SnBe2SiP4 (space group No. 82) by a photovoltaic cell's simulation (drift-diffusion, with HSE06's gap and AMSET on r²SCAN's bands) => photovoltaic efficiency η in sunlight 10.2 %, fill factor under solar illumination 79 %, short-circuit responsivity under the solar spectrum 149 mA/W, V_oc under sunlight 0.87 V
ScAsTe (space group Pnma), light: sun, lifetime: 10, gap: HSE06, bands: semilocal by a photovoltaic cell's simulation (drift-diffusion, with HSE06's gap and AMSET on r²SCAN's bands) => photovoltaic efficiency η in sunlight 0.5 %, V_oc under sunlight 0.03 V, short-circuit responsivity under the solar spectrum 540 mA/W, fill factor under solar illumination 30 %
Rb2S3 (space group No. 36), light: sun, lifetime: 1, gap: HSE06, bands: semilocal, shift: 0.31 by a photovoltaic cell's simulation (drift-diffusion from r²SCAN+rVV10 and HSE06, with an input set by hand) (remark: with an input set by hand) => photovoltaic efficiency η in sunlight 2.87 %, V_oc under sunlight 1.82 V, short-circuit responsivity under the solar spectrum 23 mA/W, fill factor under solar illumination 70 %
GeAs2S6 (space group No. 146) by a photovoltaic cell's simulation (drift-diffusion, with HSE06's gap and AMSET on r²SCAN's bands) => photovoltaic efficiency η in sunlight 9.9 %, fill factor under solar illumination 76 %, short-circuit responsivity under the solar spectrum 186 mA/W, V_oc under sunlight 0.70 V